Computed values

Calculations on rhombohedral Cd7S6Te [R-3m, #166] with PET-MAD-S 1.6 (machine-learned potential) yield a Hill shear modulus of 31.19 GPa, an isotropic Young's modulus in the Voigt–Reuss–Hill (VRH) scheme of 82.27 GPa, an elastic tensor component C11 of 114.9 GPa, an elastic tensor component C12 of 57.82 GPa, an elastic tensor component C13 of 53.84 GPa and an elastic tensor component C33 of 120.6 GPa.
Calculations on trigonal Ag2ReF6 [P-3m1, #164] with SevenNet-0+D3(BJ) (machine-learned potential) (remark: doubtful: it relaxed to a cell whose proportions differ from the given one's by over 8%) yield a Hill shear modulus of 7.98 GPa, an isotropic Young's modulus in the Voigt–Reuss–Hill (VRH) scheme of 22.83 GPa, an elastic tensor component C11 of 80.69 GPa, an elastic tensor component C12 of 61.02 GPa, an elastic tensor component C13 of 42.21 GPa and an elastic tensor component C33 of 58.12 GPa.
With DFT-PBEsol, we obtain for Li2SrGeSe4 [I-42m] a Hill shear modulus of 19.43 GPa, an isotropic Young's modulus in the Voigt–Reuss–Hill (VRH) scheme of 49.66 GPa, an elastic tensor component C11 of 71.55 GPa, an elastic tensor component C12 of 26.02 GPa and an elastic tensor component C13 of 25.02 GPa.
Calculations on monoclinic Hg2Cd2S3Te [Cm, #8] with SevenNet-l3i5 (machine-learned potential) yield a Hill shear modulus of 13.35 GPa, an isotropic Young's modulus in the Voigt–Reuss–Hill (VRH) scheme of 36.53 GPa, a Poisson's ratio (Hill) of 0.368, a longitudinal acoustic velocity (polycrystalline average) of 3.236 km s⁻¹, a S-wave velocity of the polycrystalline material of 1.480 km s⁻¹ and a Debye temperature (elastic) of 161.7 K.
Calculations on orthorhombic Ge2Sn2STe3 [Pmmm, #47] with PET-OMAD-S (machine-learned potential) yield a Hill shear modulus of 25.59 GPa, an isotropic Young's modulus in the Voigt–Reuss–Hill (VRH) scheme of 65.80 GPa, a Poisson's ratio (Hill) of 0.286, a longitudinal acoustic velocity (polycrystalline average) of 3.707 km s⁻¹, a S-wave velocity of the polycrystalline material of 2.030 km s⁻¹ and a Debye temperature (elastic) of 225.6 K.
Calculations on orthorhombic Ca2CdCuO4 [Cmmm, #65] with SevenNet-l3i5 (machine-learned potential) yield a Hill shear modulus of 40.81 GPa, an isotropic Young's modulus in the Voigt–Reuss–Hill (VRH) scheme of 108.5 GPa, a Poisson's ratio (Hill) of 0.330, a longitudinal acoustic velocity (polycrystalline average) of 5.689 km s⁻¹, a S-wave velocity of the polycrystalline material of 2.868 km s⁻¹ and a Debye temperature (elastic) of 403.2 K.
Calculations on tetragonal ZrHg2Sb [I-4m2, #119] with PET-OMAD-S (machine-learned potential) yield a Hill shear modulus of 30.60 GPa, an isotropic Young's modulus in the Voigt–Reuss–Hill (VRH) scheme of 82.50 GPa, an elastic tensor component C11 of 114.7 GPa, an elastic tensor component C12 of 87.82 GPa, an elastic tensor component C13 of 69.80 GPa and an elastic tensor component C33 of 130.2 GPa.
With SevenNet-0 (machine-learned potential), we obtain for rhombohedral CoRhAl6 [R3m, #160] a Hill shear modulus of 28.05 GPa, an isotropic Young's modulus in the Voigt–Reuss–Hill (VRH) scheme of 76.45 GPa, an elastic tensor component C11 of 156.8 GPa, an elastic tensor component C12 of 95.75 GPa, an elastic tensor component C13 of 62.37 GPa and an elastic tensor component C33 of 109.2 GPa.
Calculations on tetragonal CdTiGa2 [P4/mmm, #123] with PET-MAD-S 1.6 (machine-learned potential) yield a Hill shear modulus of 39.13 GPa, an isotropic Young's modulus in the Voigt–Reuss–Hill (VRH) scheme of 102.7 GPa, an elastic tensor component C11 of 141.9 GPa, an elastic tensor component C12 of 64.08 GPa, an elastic tensor component C13 of 69.06 GPa and an elastic tensor component C33 of 134.6 GPa.
Calculations on cubic VAu3 [Pm-3m, #221] with MACE-MPA-0 (machine-learned potential) yield a Hill shear modulus of 27.32 GPa, an isotropic Young's modulus in the Voigt–Reuss–Hill (VRH) scheme of 76.20 GPa, an elastic tensor component C11 of 139.0 GPa, an elastic tensor component C12 of 111.3 GPa, an elastic tensor component C44 of 42.93 GPa and a Poisson's ratio (Hill) of 0.395.
With SevenNet-0 (machine-learned potential), we obtain for tetragonal BaLiSeF [P4/nmm, #129] a Hill shear modulus of 20.70 GPa, an isotropic Young's modulus in the Voigt–Reuss–Hill (VRH) scheme of 53.42 GPa, an elastic tensor component C11 of 79.70 GPa, an elastic tensor component C12 of 24.36 GPa, an elastic tensor component C13 of 31.48 GPa and an elastic tensor component C33 of 52.74 GPa.
With SevenNet-l3i5 (machine-learned potential), we obtain for rhombohedral Cs3KF4 [R3m, #160] a Hill shear modulus of 8.52 GPa, an isotropic Young's modulus in the Voigt–Reuss–Hill (VRH) scheme of 21.86 GPa, an elastic tensor component C11 of 28.82 GPa, an elastic tensor component C12 of 11.48 GPa, an elastic tensor component C13 of 10.60 GPa and an elastic tensor component C33 of 28.52 GPa.
Calculations on cubic Cu3PTe4 [P-43m, #215] with MACE-MPA-0 (machine-learned potential) yield a Hill shear modulus of 13.58 GPa, an isotropic Young's modulus in the Voigt–Reuss–Hill (VRH) scheme of 37.02 GPa, an elastic tensor component C11 of 59.67 GPa, an elastic tensor component C12 of 37.79 GPa, an elastic tensor component C44 of 15.69 GPa and a Poisson's ratio (Hill) of 0.363.
Calculations on monoclinic Sn2Cr3Se8 [C2/m, #12] with MACE-MPA-0 (machine-learned potential) yield a Hill shear modulus of 17.74 GPa, an isotropic Young's modulus in the Voigt–Reuss–Hill (VRH) scheme of 43.16 GPa, a Poisson's ratio (Hill) of 0.217, a longitudinal acoustic velocity (polycrystalline average) of 3.013 km s⁻¹, a S-wave velocity of the polycrystalline material of 1.812 km s⁻¹ and a Debye temperature (elastic) of 206.2 K.
With SevenNet-l3i5 (machine-learned potential), we obtain for tetragonal MnRu2Co [I4/mmm, #139] (remark: not the ground state) a Hill shear modulus of 90.04 GPa, an isotropic Young's modulus in the Voigt–Reuss–Hill (VRH) scheme of 238.6 GPa, an elastic tensor component C11 of 292.9 GPa, an elastic tensor component C12 of 161.1 GPa, an elastic tensor component C13 of 209.1 GPa and an elastic tensor component C33 of 320.5 GPa.
Calculations on tetragonal Ti4FeNi3 [P4/mmm, #123] with SevenNet-0 (machine-learned potential) yield a Hill shear modulus of 28.34 GPa, an isotropic Young's modulus in the Voigt–Reuss–Hill (VRH) scheme of 80.81 GPa, an elastic tensor component C11 of 216.9 GPa, an elastic tensor component C12 of 166.9 GPa, an elastic tensor component C13 of 165.3 GPa and an elastic tensor component C33 of 209.2 GPa.
With PET-OMat-S (machine-learned potential), we obtain for monoclinic Li2CdSiS2Te2 [C2, #5] (on the lattice of Li2ZnSiS2Te2) a Hill shear modulus of 14.53 GPa, an isotropic Young's modulus in the Voigt–Reuss–Hill (VRH) scheme of 39.22 GPa, a Poisson's ratio (Hill) of 0.350, a longitudinal acoustic velocity (polycrystalline average) of 3.904 km s⁻¹, a S-wave velocity of the polycrystalline material of 1.876 km s⁻¹ and a Debye temperature (elastic) of 218.3 K.
Calculations on rhombohedral KBa2O6Br [R-3, #148] with DFT-PBEsol yield a Hill shear modulus of 23.17 GPa, an isotropic Young's modulus in the Voigt–Reuss–Hill (VRH) scheme of 63.29 GPa, an elastic tensor component C11 of 97.91 GPa, an elastic tensor component C12 of 60.77 GPa and an elastic tensor component C13 of 68.22 GPa.
Calculations on tetragonal Ga2AsBi [I-42d, #122] with optPBE-vdW yield a Hill shear modulus of 27.11 GPa, an isotropic Young's modulus in the Voigt–Reuss–Hill (VRH) scheme of 67.52 GPa, an elastic tensor component C11 of 69.95 GPa, an elastic tensor component C12 of 31.17 GPa, an elastic tensor component C13 of 31.67 GPa and an elastic tensor component C33 of 68.79 GPa.
Calculations on tetragonal La2Zn5In3 [P-4m2, #115] with PET-OMat-S (machine-learned potential) yield a Hill shear modulus of 22.62 GPa, an isotropic Young's modulus in the Voigt–Reuss–Hill (VRH) scheme of 60.18 GPa, an elastic tensor component C11 of 98.01 GPa, an elastic tensor component C12 of 28.18 GPa, an elastic tensor component C13 of 48.98 GPa and an elastic tensor component C33 of 83.16 GPa.
Calculations on trigonal Ba2CaSe3 [P-3m1, #164] (on the lattice of Ba2CaS3) with DFT (r2SCAN) yield a Hill shear modulus of 30.23 GPa, an isotropic Young's modulus in the Voigt–Reuss–Hill (VRH) scheme of 78.67 GPa, an elastic tensor component C11 of 101.3 GPa, an elastic tensor component C12 of 38.67 GPa and an elastic tensor component C13 of 55.09 GPa.
Calculations on rhombohedral Ca2MnBr6 [R-3, #148] with r²SCAN+rVV10 yield a Hill shear modulus of 9.52 GPa, an isotropic Young's modulus in the Voigt–Reuss–Hill (VRH) scheme of 24.16 GPa, an elastic tensor component C11 of 46.35 GPa, an elastic tensor component C12 of 12.98 GPa, an elastic tensor component C13 of 8.42 GPa and an elastic tensor component C33 of 19.70 GPa.
Calculations on AlPt2Cu5 [C2/m] with PET-OMat-S (machine-learned potential) yield a Hill shear modulus of 46.09 GPa, an isotropic Young's modulus in the Voigt–Reuss–Hill (VRH) scheme of 126.1 GPa, a Poisson's ratio (Hill) of 0.368, a longitudinal acoustic velocity (polycrystalline average) of 4.356 km s⁻¹, a S-wave velocity of the polycrystalline material of 1.993 km s⁻¹ and a Debye temperature (elastic) of 283.4 K.
Calculations on monoclinic Ni4AgSn [C2/m, #12] with SevenNet-0 (machine-learned potential) yield a Hill shear modulus of 32.41 GPa, an isotropic Young's modulus in the Voigt–Reuss–Hill (VRH) scheme of 90.14 GPa, a Poisson's ratio (Hill) of 0.391, a longitudinal acoustic velocity (polycrystalline average) of 4.378 km s⁻¹, a S-wave velocity of the polycrystalline material of 1.856 km s⁻¹ and a Debye temperature (elastic) of 261.9 K.
Calculations on orthorhombic Fe2Ir5Si [Pbam, #55] with MACE-MPA-0 (machine-learned potential) (remark: not the ground state) yield a Hill shear modulus of 125.0 GPa, an isotropic Young's modulus in the Voigt–Reuss–Hill (VRH) scheme of 326.9 GPa, a Poisson's ratio (Hill) of 0.307, a longitudinal acoustic velocity (polycrystalline average) of 5.186 km s⁻¹, a S-wave velocity of the polycrystalline material of 2.736 km s⁻¹ and a Debye temperature (elastic) of 380.8 K.
Calculations on tetragonal cesium tetrabromomanganate(II) [I4/mmm, #139] with MACE-MPA-0 (machine-learned potential) (remark: not the ground state) yield a Hill shear modulus of 5.31 GPa, an isotropic Young's modulus in the Voigt–Reuss–Hill (VRH) scheme of 12.68 GPa, an elastic tensor component C11 of 21.11 GPa, an elastic tensor component C12 of 4.24 GPa, an elastic tensor component C13 of 2.66 GPa and an elastic tensor component C33 of 7.96 GPa.
With PET-OMAD-S (machine-learned potential), we obtain for Al2NP [Pmn21] a Hill shear modulus of 55.03 GPa, an isotropic Young's modulus in the Voigt–Reuss–Hill (VRH) scheme of 142.8 GPa, a Poisson's ratio (Hill) of 0.298, a HV (empirical estimate) of 8.309 GPa, a longitudinal acoustic velocity (polycrystalline average) of 8.232 km s⁻¹ and a S-wave velocity of the polycrystalline material of 4.418 km s⁻¹.
Calculations on Cu5Zn4In [P4/mmm] with MACE-MPA-0 (machine-learned potential) yield a Hill shear modulus of 27.09 GPa, an isotropic Young's modulus in the Voigt–Reuss–Hill (VRH) scheme of 74.79 GPa, an elastic tensor component C11 of 112.1 GPa, an elastic tensor component C12 of 102.6 GPa, an elastic tensor component C13 of 95.10 GPa and an elastic tensor component C33 of 127.2 GPa.
Calculations on tetragonal Li2MgCdBi2 [P-4m2, #115] with DFT (LDA) yield a Hill shear modulus of 20.83 GPa, an isotropic Young's modulus in the Voigt–Reuss–Hill (VRH) scheme of 53.09 GPa, an elastic tensor component C11 of 69.90 GPa, an elastic tensor component C12 of 20.04 GPa, an elastic tensor component C13 of 28.18 GPa and an elastic tensor component C33 of 60.67 GPa.
Calculations on tetragonal HfV2N [P4/nmm, #129] with DFT-PBEsol (remark: doubtful: the cell is unstable against strain in DFT) yield a Hill shear modulus of 72.94 GPa, an isotropic Young's modulus in the Voigt–Reuss–Hill (VRH) scheme of 197.7 GPa, an elastic tensor component C11 of 374.2 GPa, an elastic tensor component C12 of 194.9 GPa, an elastic tensor component C13 of 134.1 GPa and an elastic tensor component C33 of 379.9 GPa.
With DFT-PBEsol, we obtain for Mg2Ti3O8 [C2/m] a Hill shear modulus of 48.76 GPa, an isotropic Young's modulus in the Voigt–Reuss–Hill (VRH) scheme of 132.1 GPa, a Poisson's ratio (Hill) of 0.355, a longitudinal acoustic velocity (polycrystalline average) of 7.561 km s⁻¹ and a S-wave velocity of the polycrystalline material of 3.584 km s⁻¹.
Calculations on rhombohedral CaCrF6 [R-3, #148] with hybrid DFT (HSE06) (remark: doubtful: it relaxed to a cell whose proportions differ from the given one's by over 8%) yield a Hill shear modulus of 14.91 GPa, an isotropic Young's modulus in the Voigt–Reuss–Hill (VRH) scheme of 26.46 GPa, an elastic tensor component C11 of 26.40 GPa, an elastic tensor component C12 of -14.99 GPa, an elastic tensor component C13 of 5.12 GPa and an elastic tensor component C33 of 34.96 GPa.